Simulation summary

clean AlN(10-10), reaction Ga(CH3)3(g) → Ga(CH3)2* + CH3* (dissociative adsorption; Ga(CH3)2 goes to the N atom and CH3 to the Al atom) at two top atoms that face each other across a trough (bare Al and bare N), 1.23 nm² cell by r2SCAN+rVV10 (remark: the saddle covers only a later part of the step; the saddle may be that of another motion) -> Bader net atomic charge on the reacting Al atom, transition state 2.47 e, Bader net atomic charge on the reacting N atom, transition state -2.28 e, Bader net atomic charge on the reacting Ga atom, transition state 1.41 e, Bader net atomic charge on the reacting C atom, transition state -0.67 e